Simulation summary

Compound  Space group  Case  Method  Remark  Principal ⁶⁹Ga hyperfine value (smallest in size) [MHz]  Principal ⁶⁹Ga hyperfine value (middle in size) [MHz]  Principal ⁶⁹Ga hyperfine value (largest in size) [MHz]
wurtzite GaN  P63mc  Os on Ga's site, charge 0, spin 1/2, about Cs symmetry, nucleus: Ga with 4 N at 1.93 to 1.95 Å, 3.13 Å from the atom with the most spin, mean of 2 alike  HSE  the isotropic part lacks core polarization  -30.5  -37.9  -41.2